First-principles data

cubic niobium(IV) carbide, scandium substitutional on niobium, 1/16 substitution
functional: mBEEF
density of states within about 0.4 eV of the Fermi level: 0.346 states/eV per atom

trigonal Ge7Nb10 (P-31m, No. 162), neutral germanium vacancy (6-fold site), 34-atom supercell
functional: SOGGA
density of states within about 0.4 eV of the Fermi level: 0.646 states/eV per atom

β-AuTi3 (Pm-3n, No. 223)
functional: HSE12s
density of states within about 0.4 eV of the Fermi level: 0.695 states/eV per atom

CrP (C2/c)
functional: r²SCAN
density of states within about 0.4 eV of the Fermi level: 0.765 states/eV per atom

tetragonal InMg4Pd3 (P4/mmm, No. 123)
functional: HSE06
density of states within about 0.4 eV of the Fermi level: 0.294 states/eV per atom

A-site-ordered perovskite AgCu3O12V4, neutral oxygen vacancy, 40-atom supercell
functional: r²SCAN
remark: doubtful: the cells may be in different spin or electronic states, so their differences needn't come from the stated change
density of states within about 0.4 eV of the Fermi level: 0.282 states/eV per atom

Hf2Ga2Al (Fdd2), neutral Ga-on-Al antisite, 30-atom cell
functional: HSE12s
density of states within about 0.4 eV of the Fermi level: 0.397 states/eV per atom

monoclinic Fe6HfZn6 (C2/m, No. 12), neutral iron vacancy (site 2 of 2), 26-atom supercell
functional: HSE06
density of states within about 0.4 eV of the Fermi level: 0.374 states/eV per atom
spin polarisation near the Fermi level: -8.29 %
net spin moment of the cell: 28.8 μB
largest spin moment on one atom: 3.105 μB

triclinic Ge5Sn2 (P-1, No. 2), neutral tin vacancy (next to 2 Ge and 2 Sn), 28-atom supercell
functional: HSE06
density of states within about 0.4 eV of the Fermi level: 0.195 states/eV per atom

orthorhombic C3MoY3 (Cmcm, No. 63), lanthanum substitutional on yttrium (site 1 of 2), x_La = 16.7%
functional: r²SCAN
density of states within about 0.4 eV of the Fermi level: 0.375 states/eV per atom

tetragonal AlCu2Ni (I-4m2, No. 119)
functional: r²SCAN
density of states within about 0.4 eV of the Fermi level: 0.388 states/eV per atom

trigonal IrLa6Te2 (P31m, No. 157)
functional: r²SCAN
density of states within about 0.4 eV of the Fermi level: 0.989 states/eV per atom

AmCl3 (P63/m), neutral O interstitial, 24-atom cell
functional: HSE06
remark: doubtful
density of states within about 0.4 eV of the Fermi level: 0.000 states/eV per atom

hexagonal CNNbTi (P-6m2, No. 187)
functional: r2SCAN+SOC
density of states within about 0.4 eV of the Fermi level: 0.469 states/eV per atom

tetragonal Mn2NRuZn (P4/mmm, No. 123), magnesium substitutional on zinc, 1/8 substitution
functional: PBEsol
density of states within about 0.4 eV of the Fermi level: 0.676 states/eV per atom
net spin moment of the cell: 0.000 μB
largest spin moment on one atom: 2.062 μB

triclinic P2PtSc6Se3 (P-1, No. 2), neutral selenium vacancy (site 2 of 2), 36-atom supercell
functional: HSE06
density of states within about 0.4 eV of the Fermi level: 0.426 states/eV per atom